Computed values

PET-OMat-S (machine-learned potential) run on ScAuAg (P4/nmm), (100) surface, 5.3 Å film finished: surface formation energy = 1.41 J m⁻²
PET-OMat-S (machine-learned potential) run on (11-20) CoAuIn2Sb2 surface (R-3m, rhombohedral), 6.7 Å thick finished: surface formation energy = 0.58 J m⁻²
HSE06 run on CsIO3 (Pmn21), (110) surface, 15.0 Å film finished: surface formation energy = 0.19 J m⁻²
r2SCAN run on (100) NiPdLaSb2 surface (P4/nmm, tetragonal), 6.8 Å thick finished: surface formation energy = 0.90 J m⁻²
SevenNet-0+D3(BJ) (machine-learned potential) run on (010) Mg2SrO3 surface (Immm, orthorhombic), 8.3 Å thick finished: surface formation energy = 1.21 J m⁻²
r2SCAN run on (110) RbCl2F surface (P4/mmm, tetragonal), 14.0 Å thick finished: surface formation energy = 0.11 J m⁻²
PET-OMat-S (machine-learned potential) run on CaPt2Ga2 (I4/mmm), (100) surface, 8.2 Å film finished: surface formation energy = 0.90 J m⁻²
MACE-MPA-0 (machine-learned potential) run on (010) AlPt4Sc2Ge surface (Amm2, orthorhombic), 8.8 Å thick finished: surface formation energy = 1.56 J m⁻²
PBEsol run on (11-20) AgNa4I5 surface (R-3m, rhombohedral), 6.7 Å thick finished: surface formation energy = 0.23 J m⁻²
LDA run on (110) ZnNi2Mo surface (P4/mmm, tetragonal), 7.4 Å thick (remark: doubtful: it includes the strain energy of another functional's geometry) finished: surface formation energy = 2.61 J m⁻²
r2SCAN run on RhNiCu2 (C2/m), (010) surface, 3.8 Å film (remark: doubtful) finished: surface formation energy = 2.10 J m⁻²
WC run on (100) Cd2MgS3 surface (Cmc21, orthorhombic), 6.1 Å thick (remark: doubtful: it includes the strain energy of another functional's geometry) finished: surface formation energy = 0.51 J m⁻²
HSE06 run on (0001) ErH3O3 surface (P63/m, hexagonal), 3.5 Å thick (remark: not the ground state; doubtful: it includes the strain energy of another functional's geometry) finished: surface formation energy = 0.21 J m⁻²
r2SCAN run on (100) Co2GdB2C surface (I4/mmm, tetragonal), 3.5 Å thick (remark: doubtful: it includes the strain energy of another functional's geometry) finished: surface formation energy = 2.32 J m⁻²
SevenNet-l3i5 (machine-learned potential) run on (010) Ga3Ag3Ca surface (P21/m, monoclinic), 8.7 Å thick (remark: doubtful: the cells may differ in a second way, such as a distortion that only some of them made, so their differences needn't come from the stated change) finished: surface formation energy = 0.60 J m⁻²
PBEsol run on (100) AlSc2Y2N5 surface (C2/m, monoclinic), 4.7 Å thick finished: surface formation energy = 3.03 J m⁻²
r2SCAN+rVV10 run on (110) Ag5Ti2 surface (I4/mmm, tetragonal), 4.1 Å thick (remark: doubtful: it includes the strain energy of another functional's geometry) finished: surface formation energy = 1.63 J m⁻²
r2SCAN run on WPd12 (Im-3), (001) surface, 7.3 Å film finished: surface formation energy = 1.81 J m⁻²
PBEsol run on Ti5O2 (C2/c), (001) surface, 8.0 Å film finished: surface formation energy = 2.28 J m⁻²
PBEsol run on Ti2TaCo3 (Imma), (001) surface, 17.6 Å film finished: surface formation energy = 2.53 J m⁻²
HSE06 run on (001) NiPt8 surface (I4/mmm, tetragonal), 7.7 Å thick (remark: doubtful: it includes the strain energy of another functional's geometry) finished: surface formation energy = 1.85 J m⁻²
HSE06 run on (11-20) CuNiSrSi surface (P-6m2, hexagonal), 8.1 Å thick (remark: doubtful: it includes the strain energy of another functional's geometry) finished: surface formation energy = 1.12 J m⁻²
r2SCAN run on KNaGe2As2 (P3m1), (11-20) surface, 7.6 Å film finished: surface formation energy = 0.49 J m⁻²
SevenNet-l3i5 (machine-learned potential) run on (10-10) AlCoU surface (P-62m, hexagonal), 11.2 Å thick finished: surface formation energy = 1.52 J m⁻²
r2SCAN run on (100) FeNi surface (P4/nmm, tetragonal), 7.3 Å thick (remark: doubtful: it includes the strain energy of another functional's geometry) finished: surface formation energy = 2.53 J m⁻²
PET-OMat-S (machine-learned potential) run on (10-10) Hf6Sb2As surface (P-62m, hexagonal), 12.9 Å thick finished: surface formation energy = 1.33 J m⁻²
r2SCAN run on (11-20) PdPtSi4 surface (R-3m, rhombohedral), 4.1 Å thick finished: surface formation energy = 1.06 J m⁻²
LDA run on (100) AlPdCaSi2 surface (I-4m2, tetragonal), 4.1 Å thick (remark: doubtful: it includes the strain energy of another functional's geometry) finished: surface formation energy = 1.31 J m⁻²
r2SCAN run on (010) AlCuSSe surface (Cc, monoclinic), 11.5 Å thick finished: surface formation energy = 0.55 J m⁻²
MACE-MPA-0 (machine-learned potential) run on (100) Ni3Ir8 surface (C2/m, monoclinic), 8.1 Å thick finished: surface formation energy = 2.88 J m⁻²
PET-OMat-S (machine-learned potential) run on (100) Co2ZrY2 surface (Immm, orthorhombic), 7.5 Å thick finished: surface formation energy = 1.24 J m⁻²
SevenNet-l3i5 (machine-learned potential) run on (100) AlLa3O surface (Cmcm, orthorhombic), 5.7 Å thick finished: surface formation energy = 0.44 J m⁻²